## substitutionally doped TiO2 (α-PbO2 prototype, 16 formula units) with Sc occupying 1 of the Ti sites and Cl occupying 1 of the O sites, lowest arrangement found, stress-free
DFT (LDA) results
remark: the same calculation in r2SCAN+rVV10 missed its lab check; the rutile cell can't hold a distortion that may lower it; these methods wrongly put other TiO2 phases below rutile; the α-PbO2-type cell's phonons weren't tested
total energy with respect to the rutile phase: -10.1 meV per formula unit

## anatase TiO2 co-doped with 1 In on Ti and 1 F on O sites per 16 formula units, lowest arrangement found, stress-free
HSE06 on r2SCAN+rVV10 geometries results
remark: the same calculation in r2SCAN+rVV10 missed its lab check; these methods wrongly put other TiO2 phases below rutile
total energy with respect to the rutile phase: -71.0 meV per formula unit

## anatase-type TiO2 with Ti-site co-doping by 1 Be and 1 W per 16 formula units, lowest arrangement found, stress-free
DFT-PBEsol results
remark: the same calculation in r2SCAN+rVV10 missed its lab check; the rutile cell is partly reconstructed; the rutile cell can't hold a distortion that may lower it; these methods wrongly put other TiO2 phases below rutile
total energy with respect to the rutile phase: -19.5 meV per formula unit